Simulation summary

transition-state theory on optB88-vdW//r2SCAN+rVV10 gives tricarbonyl(trimethylenemethane)ruthenium adsorbed on a full inhibitor layer of trichloro(propyl)silane (bound by Si(nPr)Cl3 → SiC3H7Cl2* + Cl*; 2.0 per nm²) on bare Cu(111) (1.48 nm² cell) (remark: not checked against measurements; with estimated vibrations) a log10 of the molecular desorption rate constant in s⁻¹ at 150 °C of 10.7, a log10 of the molecular desorption rate constant in s⁻¹ at 250 °C of 12.1 and a log10 of the molecular desorption rate constant in s⁻¹ at 350 °C of 12.9.
transition-state theory on ωB97M-V//r2SCAN+rVV10 predicts that methylsilane adsorbed on (110) face of silicon in which every outermost atom carries one hydrogen atom (1.25 nm² surface unit cell) (remark: not checked against measurements) has a log10 of the molecular desorption rate constant in s⁻¹ at 150 °C of 12.7.
transition-state theory on optB88-vdW//r2SCAN+rVV10 predicts that tetrakis(ethylmethylamido)hafnium adsorbed on a full inhibitor layer of butanethiol (bound by BuSH → C4H9S* + ½ H2; 5.7 per nm²) on bare ruthenium(0001) (1.57 nm² surface unit cell) (remark: not checked against measurements; with estimated vibrations) has a log10 of the molecular desorption rate constant in s⁻¹ at 150 °C of 11.0 and a log10 of the molecular desorption rate constant in s⁻¹ at 250 °C of 12.8.
transition-state theory on r2SCAN+rVV10 gives tetrakis(dimethylamido)hafnium adsorbed on a full inhibitor layer of ethanol (bound by EtOH → C2H5O* + ½ H2; 5.4 per nm²), less one molecule per cell, on bare cobalt(0001) (1.47 nm² surface unit cell) (remark: not checked against measurements; the reference layer relaxed to a lower form; with estimated vibrations) a log10 of the molecular desorption rate constant in s⁻¹ at 150 °C of 12.6.
transition-state theory on HSE06-D3(BJ)//r2SCAN+rVV10 gives H2 adsorbed on (0001) face of AlN with NH$_{2}$ on three quarters of the surface aluminum atoms and NH$_{3}$ on the remainder, after MoCl$_{5}$ converts one N-H* site to N-MoCl$_{4}$* with loss of HCl (1.00 nm² surface unit cell) (remark: not checked against measurements; the polar slab has an unscreened field; the precursor's own reaction is doubtful) a log10 of the molecular desorption rate constant in s⁻¹ at 250 °C of 12.8, a log10 of the molecular desorption rate constant in s⁻¹ at 350 °C of 12.7 and a log10 of the molecular desorption rate constant in s⁻¹ at 450 °C of 12.6.
transition-state theory on ωB97M-V//r2SCAN+rVV10 gives tricarbonyl(trimethylenemethane)ruthenium adsorbed on a full inhibitor layer of 1,3-dimethylimidazol-2-ylidene (bound by IMe + H* → C5H9N2*; 0.7 per nm²) on methylated amorphous SiO2 (a model of SiOCH), with 2.8 Si-CH3 and 1.4 OH per nm² (1.45 nm² cell) (remark: not checked against measurements; one patch of a glass that a learned potential made; the slab may have a lower form; with estimated vibrations) a log10 of the molecular desorption rate constant in s⁻¹ at 150 °C of 11.9 and a log10 of the molecular desorption rate constant in s⁻¹ at 250 °C of 13.0.
transition-state theory on r2SCAN+rVV10 predicts that tricarbonyl(cycloheptatriene)molybdenum adsorbed on a full inhibitor layer of butylphosphonic acid (bound by BuPO3H2 → PC4H10O3* + ½ H2; 5.6 per nm²), less one molecule per cell, on bare TiN(100) (1.78 nm² cell) (remark: not checked against measurements; its electronic state is in doubt; with estimated vibrations) has a log10 of the molecular desorption rate constant in s⁻¹ at 150 °C of 12.5.
transition-state theory on HSE06-D3(BJ)//r2SCAN+rVV10 gives HfCl4 adsorbed on a full inhibitor layer of trichloro(propyl)silane (bound by Si(nPr)Cl3 + H* → SiC3H7Cl2* + HCl; 2.6 per nm²), less one molecule per cell, on a-Si$_{3}$N$_{4}$ slab terminated by NH$_{2}$ (4.3 nm⁻²) and NH (4.3 nm⁻²) (1.16 nm² surface unit cell) (remark: not checked against measurements; one patch of a glass that a learned potential made; the slab has a lower form; with estimated vibrations) a log10 of the molecular desorption rate constant in s⁻¹ at 150 °C of 11.0 and a log10 of the molecular desorption rate constant in s⁻¹ at 250 °C of 12.5.